DFT results

An O atom (bonded to 3 In and 1 Zn; 3.33 Å from the defect) at an O vacancy (charge +2; the missing O was bonded to 2 In and 1 Zn; nearest metals In at 2.2 Å, Zn at 2.5 Å, Ga at 2.9 Å, In at 3.4 Å and Zn at 3.5 Å) in amorphous InGaZnO4 (cooled at 3 K/ps) was studied in r2SCAN meta-GGA (remark: not checked against measurements; a learned potential made the glass; without the cell's charged background, about 0.2 eV higher per unit of positive charge; with the core hole its sign may differ), where its ΔE$_{B}$(O 1s, initial state) with respect to the pristine-film O average equals -0.09 eV and its initial-state ΔBE(O 1s) vs. the same atom without the defect equals 0.25 eV.
Within r2SCAN meta-GGA, an O atom (bonded to 3 In; 2.28 Å from the defect) at an O vacancy holding two H (charge +2; as one H on metal and a hydroxyl; the missing O was bonded to 4 In; nearest metals In at 1.9 Å, In at 2.2 Å, In at 2.3 Å, In at 2.5 Å and In at 3.7 Å) in amorphous-phase In$_{2}$O$_{3}$ (remark: not checked against measurements; a learned potential made the glass; without the cell's charged background, about 0.2 eV higher per unit of positive charge; with the core hole its sign may differ) is found to have a ΔE$_{B}$(O 1s, initial state) with respect to the pristine-film O average of 0.15 eV and an initial-state ΔBE(O 1s) vs. the same atom without the defect of 0.12 eV.
An O atom (bonded to 3 In; 2.98 Å from the defect) at an O vacancy holding one H (charge -1; as H on metal; the missing O was bonded to 4 In; nearest metals In at 1.9 Å, In at 2.1 Å, In at 2.3 Å, In at 2.6 Å and Zn at 3.1 Å) in amorphous In-Zn mixed oxide with a molar In-to-Zn ratio of 1:1 was studied in r2SCAN meta-GGA (remark: not checked against measurements; a learned potential made the glass; it may ionize in a larger cell; metals trap two of the electrons, and in HSE06 such forms are almost never as stable as charge +1; without the cell's charged background, about 0.2 eV higher per unit of positive charge; with the core hole its sign may differ), where its ΔE$_{B}$(O 1s, initial state) with respect to the pristine-film O average equals -0.46 eV and its initial-state ΔBE(O 1s) vs. the same atom without the defect equals -0.21 eV.
An O atom (of a hydroxyl; neighbours Zn at 1.96 Å (which has 4 O), In at 2.22 Å (6 O); H at 0.968 Å; 0.97 Å from the defect) at interstitial H (charge -1; as a hydroxyl; nearest metals Zn at 2.4 Å, Ga at 2.9 Å, In at 2.9 Å, In at 2.9 Å and In at 3.0 Å) in amorphous multicomponent oxide with In, Ga and Zn cations in a mole ratio of 2:1:1 was studied in r2SCAN meta-GGA (remark: not checked against measurements; a learned potential made the glass; it may ionize in a larger cell; metals trap two of the electrons, and in HSE06 such forms are almost never as stable as charge +1; without the cell's charged background, about 0.2 eV higher per unit of positive charge; with the core hole its sign may differ), where its ΔE$_{B}$(O 1s, initial state) with respect to the pristine-film O average equals -0.38 eV and its initial-state ΔBE(O 1s) vs. the same atom without the defect equals -0.07 eV.
Within PBEsol on HSE06 geometries, the model's only O atom bonded to two In and one Al in the amorphous InGaZn4O7 in a stack of Al$_{2}$O$_{3}$ on InGaZn$_{4}$O$_{7}$ (both amorphous) (remark: atoms' shifts narrowly missed their lab check; one small model of the interface) is found to have an O 1s binding energy shift in the initial-state approximation, relative to the average binding energy in the interior of the amorphous InGaZn$_{4}$O$_{7}$ of -0.54 eV.
An O atom (bonded to 3 In and 1 Zn; 3.00 Å from the defect) at an O vacancy holding one H (charge +1; as H on metal; the missing O was bonded to 3 In; nearest metals In at 2.0 Å, In at 2.0 Å, In at 2.2 Å, Ga at 3.5 Å and Zn at 3.7 Å) in amorphous In-Ga-Zn oxide (In:Ga:Zn = 3:1:2) was studied in r2SCAN meta-GGA (remark: not checked against measurements; a learned potential made the glass; without the cell's charged background, about 0.2 eV higher per unit of positive charge; with the core hole its sign may differ), where its ΔE$_{B}$(O 1s, initial state) with respect to the pristine-film O average equals 0.12 eV and its initial-state ΔBE(O 1s) vs. the same atom without the defect equals 0.20 eV.
Within r2SCAN meta-GGA, an O atom (bonded to 1 In and 2 Ga; to 2 In and 2 Ga without the defect; 2.98 Å from the defect) at interstitial H (charge -1; as H on metal; nearest metals In at 1.9 Å, In at 2.3 Å, In at 2.7 Å, In at 3.2 Å and Ga at 3.4 Å) in amorphous In-Ga mixed oxide with a molar In-to-Ga ratio of 1:1 (remark: not checked against measurements; a learned potential made the glass; usually not the lowest form at this charge; without the cell's charged background, about 0.2 eV higher per unit of positive charge; with the core hole its sign may differ) is found to have a ΔE$_{B}$(O 1s, initial state) with respect to the pristine-film O average of 0.23 eV and an initial-state ΔBE(O 1s) vs. the same atom without the defect of 0.05 eV.
Within r2SCAN meta-GGA, an O atom (bonded to 1 In and 3 Zn; 3.29 Å from the defect) at interstitial H (charge +1; as a hydroxyl; nearest metals In at 2.5 Å, In at 2.6 Å, Zn at 2.7 Å, In at 2.8 Å and Zn at 2.8 Å) in amorphous multicomponent oxide with In, Ga and Zn cations in a mole ratio of 1:1:2 (remark: not checked against measurements; a learned potential made the glass; without the cell's charged background, about 0.2 eV higher per unit of positive charge; with the core hole its sign may differ) is found to have a ΔE$_{B}$(O 1s, initial state) with respect to the pristine-film O average of -0.01 eV and an initial-state ΔBE(O 1s) vs. the same atom without the defect of 0.17 eV.
Within r2SCAN meta-GGA, an O atom (bonded to 2 Ga and 1 Zn; 2.85 Å from the defect) at an O vacancy (charge 0; the missing O was bonded to 2 In and 2 Ga; nearest metals Ga at 1.5 Å, Ga at 1.7 Å, In at 2.3 Å, In at 2.4 Å and Ga at 3.4 Å) in amorphous multicomponent oxide with In, Ga and Zn cations in a mole ratio of 4:1:1 (remark: not checked against measurements; a learned potential made the glass; the structure isn't a minimum in HSE06; with the core hole its sign may differ) is found to have a ΔE$_{B}$(O 1s, initial state) with respect to the pristine-film O average of -0.14 eV and an initial-state ΔBE(O 1s) vs. the same atom without the defect of 0.06 eV.
Within r2SCAN meta-GGA, an O atom (bonded to 2 In and 2 Ga; 3.72 Å from the defect) at an O vacancy holding one H (charge +1; as H on metal; the missing O was bonded to 1 In, 1 Ga and 1 Zn; nearest metals Zn at 1.7 Å, Ga at 2.0 Å, In at 2.6 Å, Ga at 3.1 Å and Ga at 3.2 Å) in amorphous In-Ga-Zn oxide (In:Ga:Zn = 1:3:2) (remark: not checked against measurements; a learned potential made the glass; without the cell's charged background, about 0.2 eV higher per unit of positive charge; with the core hole its sign may differ) is found to have a ΔE$_{B}$(O 1s, initial state) with respect to the pristine-film O average of 0.46 eV and an initial-state ΔBE(O 1s) vs. the same atom without the defect of 0.04 eV.
An O atom (bonded to 1 In, 1 Ga and 2 Zn; 3.69 Å from the defect) at interstitial H (charge -1; as H on metal; nearest metals In at 1.8 Å, Ga at 2.2 Å, Ga at 2.7 Å, Zn at 3.1 Å and In at 3.1 Å) in amorphous multicomponent oxide with In, Ga and Zn cations in a mole ratio of 1:2:1 was studied in r2SCAN meta-GGA (remark: not checked against measurements; a learned potential made the glass; usually not the lowest form at this charge; without the cell's charged background, about 0.2 eV higher per unit of positive charge; with the core hole its sign may differ), where its ΔE$_{B}$(O 1s, initial state) with respect to the pristine-film O average equals 0.31 eV and its initial-state ΔBE(O 1s) vs. the same atom without the defect equals 0.04 eV.
Within r2SCAN meta-GGA, an O atom (bonded to 1 Ga and 2 Zn; 3.17 Å from the defect) at an O vacancy holding one H (charge -1; as H on metal; the missing O was bonded to 3 Ga; nearest metals Ga at 1.9 Å, Ga at 1.9 Å, Ga at 2.3 Å, Zn at 3.2 Å and Ga at 3.3 Å) in amorphous Ga-Zn mixed oxide with a molar Ga-to-Zn ratio of 2:1 (remark: not checked against measurements; a learned potential made the glass; metals trap two of the electrons, and in HSE06 such forms are almost never as stable as charge +1; without the cell's charged background, about 0.2 eV higher per unit of positive charge; with the core hole its sign may differ) is found to have a ΔE$_{B}$(O 1s, initial state) with respect to the pristine-film O average of -0.57 eV and an initial-state ΔBE(O 1s) vs. the same atom without the defect of 0.04 eV.